Calculated properties

PBEsol run on α-Zn₂V₂O₇ (C2/c, monoclinic) (remark: doubtful) finished: electron effective mass = 2.50 m_e
PBEsol run on CsBrF₆ (R3̄m, rhombohedral), under uniaxial strain of -1.5% in the [0001] direction (remark: doubtful) finished: electron effective mass = 2.08 m_e
LDA run on Cs2SiH6 (Fm-3m), +2% uniaxial strain along [001] finished: electron effective mass = 0.41 m_e
mBJ run on B₂SbAs (P4̄m2, tetragonal) finished: electron effective mass = 0.36 m_e
PBEsol+D3 run on SrLa2S2F4 (I4/mmm) finished: electron effective mass = 0.52 m_e
optPBE-vdW run on C6H16O4P2 (P-1), at 2 GPa finished: electron effective mass = 1.03 m_e
r2SCAN+rVV10 run on Ti₂SnHfS₈ (P3m1, trigonal) finished: electron effective mass = 0.95 m_e
rev-vdW-DF2 run on CO₂-III, under 6 GPa finished: electron effective mass = 1.22 m_e
r2SCAN run on Al₃N₂As (Cmc2₁, orthorhombic) finished: electron effective mass = 0.35 m_e
r2SCAN+D3(BJ) run on YCuP2S6 (P-31c) finished: electron effective mass = 0.82 m_e
BEEF-vdW run on LiSc₂BiO₆ (R3, rhombohedral) (remark: doubtful) finished: electron effective mass = 0.80 m_e
HSE06+D3(BJ) run on C₁₂H₄I₄Te₂S₄ (P1̄, triclinic) finished: electron effective mass = 0.62 m_e
r2SCAN run on Na₂CdSTe (P3m1, trigonal) finished: electron effective mass = 0.16 m_e
r2SCAN+D3(BJ) run on C₄H₉PO₄Se (Pc, monoclinic) (remark: doubtful) finished: electron effective mass = 3.16 m_e
r2SCAN run on HfSn₃O₈ (P2, monoclinic), under 6 GPa finished: electron effective mass = 0.31 m_e
PBEsol run on Bi₃SbS₃ (P2₁/m, monoclinic), (100) biaxial strain, ε = -2% (remark: doubtful: the gap is so narrow that the bands may be inverted) finished: electron effective mass = 0.23 m_e